{"compound": "InGaZnO₄", "space_group": "#10", "system": "Zr incorporated on the Ga sublattice (ZrGa), Ga and Zn ordered in rows, charge +1, atom: O with 1 Ga at 1.90 Å, 1 Zr at 2.00 Å and 2 Zn at 2.00 to 2.44 Å, 2.0 Å from the defect", "method": "PBEsol ΔSCF on r²SCAN geometries", "remark": "such values missed their lab check", "core-level O 1s binding-energy shift (relative to the same site in the perfect crystal) [eV]": 0.44, "core-level O 1s binding-energy shift (relative to the mean over O's sites in the perfect crystal) [eV]": 0.70}